Simulation summary

crystal	space group	theory	E_f [eV atom⁻¹]
PrDyCrN₄ (praseodymium dysprosium chromium nitride)	P2₁/m	r2SCAN meta-GGA	-1.29
Sr₂LaTi₂O₇ (strontium lanthanum titanium oxide)	Cm	r2SCAN+U	-3.45
intermetallic MoPd₉Au₂	P4/mmm	r2SCAN meta-GGA	-0.07
intermetallic Ti₂Pd₂In	P4/mbm	r2SCAN meta-GGA	-0.54
Y6Si2SbTe3	C2/m	r2SCAN+rVV10	-1.41
EuYGe2O7	C2	r2SCAN meta-GGA	-2.66
C₄H₈AgNO₃S₂	P2₁/c	r2SCAN+rVV10	-0.20
Tl₃Pu₂SbSe₆	C2/m	r2SCAN+rVV10	-1.05
Ba₃Fe₁₀SnO₂₀ (barium iron tin oxide)	C2/m	r2SCAN+U	-2.01
Sc₄Nb₂Ga₃N₃ (scandium niobium gallium nitride)	C2/c	r2SCAN meta-GGA	-1.24
intermetallic Y₈MgNi₂Al	Imm2	r2SCAN meta-GGA	-0.25
Ba3LuCrS6	R-3c	r2SCAN+rVV10	-2.19